Task: estimate the LDA result for TaVIr₂ (P4/mmm) (P4/mmm configuration, 0% heteroatomic pairs).
Answer: DOS near EF (about ±0.4 eV) 0.882 states/eV per atom

Task: estimate the r2SCAN result for NiBiO4 (I41md).
Answer: DOS near EF (about ±0.4 eV) 0.087 states/eV per atom, spin polarisation near the Fermi level 77.16 % and maximum spin magnetic moment on a single atom 0.986 μ_B

Q: What does PBEsol give for Ti₃NbAl₈ (Cm) (-1% uniaxial deformation along [010])?
A: The DOS near EF (about ±0.4 eV) is 0.450 states/eV per atom, the strain energy per atom is 0.886 meV/atom and the σ_uniaxial (tensile > 0) is -1.668 GPa.

Q: What does optB88-vdW give for TiRe₃S₄Se₄ (P3m1)?
A: The DOS near EF (about ±0.4 eV) is 0.778 states/eV per atom.

Q: What does vdW-DF2 give for HfZr₂Ni₄Ge₄ (Immm) (+1% uniaxial deformation along [100])?
A: The DOS near EF (about ±0.4 eV) is 0.446 states/eV per atom.

Q: What does LDA give for FeCN₂ (P-6m2)?
A: The DOS near EF (about ±0.4 eV) is 0.524 states/eV per atom and the maximum spin magnetic moment on a single atom is 3.206 μ_B.

Task: estimate the PBEsol+SOC result for NpAlGa (P6/mmm) (P6/mmm configuration, 40% heteroatomic pairs).
Answer: DOS near EF (about ±0.4 eV) 1.354 states/eV per atom, maximum spin magnetic moment on a single atom 3.057 μ_B, largest magnitude of the atomic orbital moment μL 2.430 μ_B and energy relative to the P6/mmm ordering with 20% unlike pairs -0.486 meV/atom

Task: estimate the HSE06 result for Fe₂NiB (I-4) (+1.5% uniaxial deformation along [100]).
Answer: DOS near EF (about ±0.4 eV) 0.320 states/eV per atom, spin polarisation near the Fermi level -36.31 % and maximum spin magnetic moment on a single atom 3.156 μ_B

Q: What does PBEsol give for Sc₂NiB₄ (Ibam) (at the lattice parameters of Sc₂NiC₄)?
A: The DOS near EF (about ±0.4 eV) is 0.455 states/eV per atom.

Q: What does LDA give for ordered NiSe₁.₅S₀.₅ (C2/m) (C2/m configuration, 29% heteroatomic pairs)?
A: The DOS near EF (about ±0.4 eV) is 0.493 states/eV per atom.

Task: estimate the rev-vdW-DF2 result for TiMo₃Se₂Te₆ (P3m1) (-1.5% equibiaxial strain in (0001), other strain components zero).
Answer: DOS near EF (about ±0.4 eV) 0.376 states/eV per atom, strain energy per atom 5.526 meV/atom and avg. in-plane stress (+ = tension) -2.344 GPa

Q: What does r2SCAN+SOC give for MoWCoNi2Si4 (C2) (at 8 GPa)?
A: The DOS near EF (about ±0.4 eV) is 0.439 states/eV per atom.

Task: estimate the r2SCAN result for Re₃Al₅ (Cmmm) (at the lattice parameters of Mn₃Al₅).
Answer: DOS near EF (about ±0.4 eV) 0.676 states/eV per atom

Task: estimate the PBEsol result for MgMnCoPt (P-42m) (-1% biaxial strain in the (100) plane).
Answer: DOS near EF (about ±0.4 eV) 0.808 states/eV per atom, spin polarisation near the Fermi level 20.54 %, maximum spin magnetic moment on a single atom 3.106 μ_B, strain energy per atom 0.997 meV/atom and avg. in-plane stress (+ = tension) -0.916 GPa

Task: estimate the r2SCAN result for Ti₂VIr₂CoAl₂ (P-4m2) (P-4m2 configuration, 33% heteroatomic pairs).
Answer: DOS near EF (about ±0.4 eV) 0.454 states/eV per atom, spin polarisation near the Fermi level -21.96 %, maximum spin magnetic moment on a single atom 1.971 μ_B and energy relative to the P-4m2 ordering with 100% unlike pairs 138.4 meV/atom

Q: What does mBEEF give for HfZr₃Co₄Pt₄In₄ (P-43m) (parallel spin alignment)?
A: The DOS near EF (about ±0.4 eV) is 0.250 states/eV per atom, the spin polarisation near the Fermi level is 53.89 % and the maximum spin magnetic moment on a single atom is 1.776 μ_B.

Q: What does r2SCAN give for Co5Pd2Ni5 (C2/m) (-1% biaxial strain in the (010) plane)?
A: The DOS near EF (about ±0.4 eV) is 0.862 states/eV per atom, the spin polarisation near the Fermi level is -68.94 %, the maximum spin magnetic moment on a single atom is 2.025 μ_B, the strain energy per atom is 2.116 meV/atom and the avg. in-plane stress (+ = tension) is -2.958 GPa.

Task: estimate the r2SCAN result for MnFe₂PtNi₂ (P4mm) (biaxially strained by +2% in the (001) plane) (remark: doubtful).
Answer: DOS near EF (about ±0.4 eV) 0.655 states/eV per atom and maximum spin magnetic moment on a single atom 3.770 μ_B

Q: What does LDA give for CoPtNi₂Si₄ (I4mm) (I4mm configuration, 20% heteroatomic pairs)?
A: The DOS near EF (about ±0.4 eV) is 0.380 states/eV per atom.

Q: What does TM give for BaLuP₂O₈ (P-3m1)?
A: The DOS near EF (about ±0.4 eV) is 0.784 states/eV per atom.

Q: What does r2SCAN+D3(BJ) give for HfSnSe₂Te₂ (Pm) (biaxially strained by -3% in the (001) plane)?
A: The DOS near EF (about ±0.4 eV) is 0.238 states/eV per atom, the strain energy per atom is 18.80 meV/atom and the avg. in-plane stress (+ = tension) is -3.571 GPa.

Q: What does HSE06 give for ZrFe6P4 (P-6m2)?
A: The DOS near EF (about ±0.4 eV) is 0.260 states/eV per atom.

Task: estimate the BEEF-vdW result for Ti₅TaRu₆ (Cmmm).
Answer: DOS near EF (about ±0.4 eV) 0.529 states/eV per atom

Task: estimate the PBEsol result for HfNi₆Ge₆ (P6/mmm).
Answer: DOS near EF (about ±0.4 eV) 0.580 states/eV per atom

Q: What does r2SCAN give for Pd8Sn2Bi (C2/m) (+1.6% uniaxial strain along [100], other dimensions held)?
A: The DOS near EF (about ±0.4 eV) is 0.424 states/eV per atom, the strain energy per atom is 1.987 meV/atom and the σ_uniaxial (tensile > 0) is 2.333 GPa.

Task: estimate the WC result for MgLu₂B₆ (P6/mmm) (P6/mmm configuration, 33% heteroatomic pairs).
Answer: DOS near EF (about ±0.4 eV) 0.223 states/eV per atom

Q: What does vdW-DF2 give for ZrMo₃Se₂Te₆ (P3m1)?
A: The DOS near EF (about ±0.4 eV) is 0.324 states/eV per atom.

Q: What does r2SCAN+SOC give for Sr2Cu2BiSb (P-4m2) (on the lattice of Ca2Cu2BiSb)?
A: The DOS near EF (about ±0.4 eV) is 0.067 states/eV per atom.

Task: estimate the r2SCAN result for RhSn₂ (Pnma) (shear strain of +5.4% between the [001] and [100] directions).
Answer: DOS near EF (about ±0.4 eV) 0.446 states/eV per atom, strain energy per atom 7.760 meV/atom and shear stress 2.173 GPa

Task: estimate the MS1 result for HfWN₂ (P-6) (biaxially strained by -1.6% in the (10-10) plane).
Answer: DOS near EF (about ±0.4 eV) 0.151 states/eV per atom

Q: What does LDA give for NbMo₃Se₆Te₂ (P3m1) (external pressure of 6 GPa)?
A: The DOS near EF (about ±0.4 eV) is 0.299 states/eV per atom.

Q: What does HSE12s give for Ti2FePd9 (P4/mmm) (+3% shear strain between [001] and [100])?
A: The DOS near EF (about ±0.4 eV) is 0.194 states/eV per atom, the spin polarisation near the Fermi level is 8.87 % and the maximum spin magnetic moment on a single atom is 4.112 μ_B.